Calculated properties

1. Y4Ga2SnGe3 (space group Cm): r2SCAN mean density of states in a window of roughly ±0.4 eV centred on EF 0.447 states/eV per atom, shear modulus (VRH average) 40.11 GPa, Hill-averaged Young's modulus 102.3 GPa, enthalpy of mixing ΔH_mix from the Immm end members Y2GaGe2 and Y2GaSn2 18.50 meV/atom, Poisson's ratio (Hill) 0.276, longitudinal sound velocity vl (polycrystalline) 4.598 km s⁻¹
2. Ba3Ga2Si4 (space group C2/m), Sn_Ga center, 1/6 substitution: r2SCAN mean density of states in a window of roughly ±0.4 eV centred on EF 0.405 states/eV per atom
3. HfCuSn (space group I4/mmm), Bi_Sn center, 1/10 substitution: WC mean density of states in a window of roughly ±0.4 eV centred on EF 0.350 states/eV per atom
4. Pt6AgIn (space group P4/mmm), Ni_Ag center, 1/4 substitution: r2SCAN mean density of states in a window of roughly ±0.4 eV centred on EF 0.854 states/eV per atom
5. D024 TiPt3 (space group P63/mmc), Re substituting for Pt (site 1 of 2), 1 in 24: r²SCAN+SOC (remark: doubtful: the average over energy may be far from the value at the Fermi level itself, and can even change the other way) mean density of states in a window of roughly ±0.4 eV centred on EF 0.478 states/eV per atom
6. Cs2NbBr2I4 (space group I4/mmm), Ta_Nb center, 1/4 substitution: HSE06 mean density of states in a window of roughly ±0.4 eV centred on EF 0.335 states/eV per atom
7. Ni2Ge (space group P-62m), Al_Ge center (site 1 of 2), 1/9 substitution: LDA mean density of states in a window of roughly ±0.4 eV centred on EF 0.602 states/eV per atom
8. Ca2MgZn3 (space group R-3m): PBEsol mean density of states in a window of roughly ±0.4 eV centred on EF 0.588 states/eV per atom